First-principles data

Crystal & Case & Method & Remark & Result \\
\hline
F-covered Al(111) (0.9 F atoms per nm² on the terrace) & etch step *Al + *F → AlF(g) (the Al is an adatom, and takes F from the terrace), cell area 1.10 nm² & r2SCAN+rVV10 & not checked against measurements & ΔE_rxn (to separated products) 1.00 eV; energy of reaction to the adsorbed products, desorption energy not included -0.21 eV; desorption energy (E_des) of the gas-phase product 1.21 eV; E_rxn to the adsorbed product (lowest-energy configuration found) -0.57 eV; negative of the adsorption energy of the gaseous product in its most stable adsorbed form found 1.57 eV \\
In-Ga-Zn oxide (amorphous, 3:1:2 metal atomic ratio) & In atom (bonded to 6 O; to 5 O without the defect; 2.71 Å from the defect) at interstitial H (charge +1; as a hydroxyl; nearest metals In at 2.6 Å, In at 2.6 Å, In at 2.7 Å, In at 3.1 Å and In at 3.3 Å) & r2SCAN & not checked against measurements; a learned potential made the glass; without the cell's charged background, about 0.2 eV higher per unit of positive charge; with the core hole its sign may differ & initial-state ΔBE(In 1s) vs. the In mean in the defect-free film 0.64 eV; initial-state ΔBE(In 1s) vs. the same atom without the defect 0.18 eV \\
gaseous SiH3(NC4H8) & name: (pyrrolidino)silane & ωB97M-V without VV10//ωB97X-D3(BJ) & not checked against measurements & isotropic static electronic polarizability 12.4 Å^3 \\
amorphous SiO2 with 4.1 OH per nm² & reaction O-H* + Ru(EtCp)2 → O-Ru(EtCp)* + EtCpH (Ru(EtCp)2 = bis(ethylcyclopentadienyl)ruthenium) at a full inhibitor layer of hexamethyldisilazane (bound by SiMe3(NHSiMe3) + H* → SiC3H9* + SiC3H11N; 2.8 per nm²), less one molecule per cell,, 1.45 nm² cell & r2SCAN+rVV10 & one patch of a glass that a learned potential made; the slab has a lower form & transition-state H–C distance (reacting atoms) 1.37 angstrom; transition-state Ru–O distance (reacting atoms) 2.21 angstrom; transition-state O–H distance (reacting atoms) 1.25 angstrom; reacting ruthenium–carbon distance at the transition state, shortest of 5 2.16 angstrom; longest reacting Ru–C bond distance in the transition-state structure, of 5 2.92 angstrom \\